{"formula": "AuMg2Pd2", "sg": "Cmc21, #36", "xc": "DFT-r2SCAN", "average interband dielectric loss factor ε″ over the 800–2500 nm band": 44}
{"formula": "GePt5V", "sg": "P4/mmm, #123", "xc": "DFT-r2SCAN", "average interband dielectric loss factor ε″ over the 800–2500 nm band": 30}
{"formula": "Al3Ba3Ga2", "sg": "P63/mmc, #194", "xc": "DFT-r2SCAN", "average interband dielectric loss factor ε″ over the 800–2500 nm band": 26}
{"formula": "Bi2OY2", "sg": "C2/m, #12", "xc": "r2SCAN+rVV10", "average interband dielectric loss factor ε″ over the 800–2500 nm band": 10}
{"formula": "AuLa4PTe2", "sg": "P2/m, #10", "xc": "r2SCAN+rVV10", "average interband dielectric loss factor ε″ over the 800–2500 nm band": 19}
{"formula": "Ag5AuIn2", "sg": "Pbam, #55", "xc": "DFT-r2SCAN", "average interband dielectric loss factor ε″ over the 800–2500 nm band": 25}
{"formula": "Ti2Zn", "sg": "Cmcm, #63", "xc": "DFT-r2SCAN", "average interband dielectric loss factor ε″ over the 800–2500 nm band": 34}
{"formula": "Cu4Pd7Sn", "sg": "P-3m1, #164", "xc": "DFT-r2SCAN", "average interband dielectric loss factor ε″ over the 800–2500 nm band": 33}
{"formula": "SrRh2Al10", "sg": "Cmcm", "xc": "DFT-r2SCAN", "average interband dielectric loss factor ε″ over the 800–2500 nm band": 42}
{"formula": "MnNNi2Pd", "sg": "P4/mmm, #123", "xc": "DFT-r2SCAN", "average interband dielectric loss factor ε″ over the 800–2500 nm band": 25}
{"formula": "Cu4Sc3Si4", "sg": "Immm, #71", "xc": "DFT-r2SCAN", "average interband dielectric loss factor ε″ over the 800–2500 nm band": 36}
{"formula": "Al2CuPd8", "sg": "C2/m, #12", "xc": "DFT-r2SCAN", "average interband dielectric loss factor ε″ over the 800–2500 nm band": 39}
{"formula": "Ag3S3Te", "sg": "P21/m, #11", "xc": "DFT-r2SCAN", "average interband dielectric loss factor ε″ over the 800–2500 nm band": 6.4}
{"formula": "FeIr2Ni", "sg": "I-4m2, #119", "xc": "DFT-r2SCAN", "average interband dielectric loss factor ε″ over the 800–2500 nm band": 64}
{"formula": "BaRh2B2N", "sg": "I4/mmm", "xc": "DFT-r2SCAN", "average interband dielectric loss factor ε″ over the 800–2500 nm band": 11}
{"formula": "Ag2Ca2LaSn2", "sg": "R-3m, #166", "xc": "DFT-r2SCAN", "average interband dielectric loss factor ε″ over the 800–2500 nm band": 14}
{"formula": "B2GeLa3Rh9", "sg": "P-3m1, #164", "xc": "DFT-r2SCAN", "average interband dielectric loss factor ε″ over the 800–2500 nm band": 15}
{"formula": "AgAuZn2", "sg": "P4/mmm, #123", "xc": "DFT-r2SCAN", "average interband dielectric loss factor ε″ over the 800–2500 nm band": 12}
{"formula": "Au2Pd5Y", "sg": "Pbam, #55", "xc": "DFT-r2SCAN", "average interband dielectric loss factor ε″ over the 800–2500 nm band": 40}
{"formula": "Ho7Co6Sn23", "sg": "P-3m1", "xc": "DFT-r2SCAN", "average interband dielectric loss factor ε″ over the 800–2500 nm band": 43}
{"formula": "TaRhPtCu", "sg": "I-4m2", "xc": "DFT-r2SCAN", "average interband dielectric loss factor ε″ over the 800–2500 nm band": 15}
{"formula": "IrNb8", "sg": "Fmmm, #69", "xc": "DFT-r2SCAN", "average interband dielectric loss factor ε″ over the 800–2500 nm band": 54}
{"formula": "GeIn3Sr2", "sg": "Cm, #8", "xc": "DFT-r2SCAN", "average interband dielectric loss factor ε″ over the 800–2500 nm band": 27}
{"formula": "BBa2Ge2Ir2", "sg": "C2/m, #12", "xc": "DFT-r2SCAN", "average interband dielectric loss factor ε″ over the 800–2500 nm band": 14}